We ran vdW-DF-cx on BaSrHf3S8 [Cm] (remark: doubtful: it includes the strain energy of another functional's geometry) and found that its enthalpy of mixing ΔH$_{mix}$ from the C2/m end members Sr$_{2}$Hf$_{3}$S$_{8}$ and Ba$_{2}$Hf$_{3}$S$_{8}$ is 3.830 meV atom⁻¹.